Simulation summary

With r2SCAN, we obtain for an O atom (bonded to 1 In, 1 Ga and 2 Zn; 3.68 Å from the defect) at interstitial H (charge +1; as a hydroxyl; nearest metals Zn at 2.5 Å, In at 2.6 Å, Ga at 2.9 Å, Zn at 2.9 Å and Zn at 3.1 Å) in melt-quenched amorphous InGaZnO4 (quench rate 3 K/ps) (remark: not checked against measurements; a learned potential made the glass; includes a lasting rearrangement of the glass; without the cell's charged background, about 0.2 eV higher per unit of positive charge; with the core hole its sign may differ) an initial-state O 1s binding-energy shift (relative to its element's mean in the defect-free film) of 0.64 eV and an initial-state O 1s binding-energy shift (relative to the same atom without the defect) of 0.01 eV.